Computed values

Crystal, System, Method, Remark, Barrier to migrate 10 Å from its lowest site [eV]
an extra Ti atom in organosilicate glass (SiCOH) with one methyl group to each Si, "charge 0, mean over cells", PBEsol on r2SCAN geometries, not checked against measurements; the glass is a bond-switching model; a saddle is unconfirmed; an electronic state is unsure; a lower path may be missing; charge or spin leaves the guest in some cells, 3.84
added cobalt atom in amorphous SiO₂ of low density, "q = 0 e, averaged over the simulation cells", PBEsol on r2SCAN geometries, not checked against measurements; the glass is a bond-switching model; an electronic state is unsure, 1.72
potassium interstitial in amorphous TeO₂, "q = +1 e, averaged over the simulation cells", HSE06 on r2SCAN geometries, not checked against measurements; a learned potential made the glass; a lower path may be missing, 1.68
an extra Ag atom in hydrogenated amorphous silicon carbide (SiC:H) with 42% H, "charge 0, mean over cells", DD-PBE0 on r2SCAN geometries, not checked against measurements; the glass is a bond-switching model; charge or spin leaves the guest in some cells, 1.21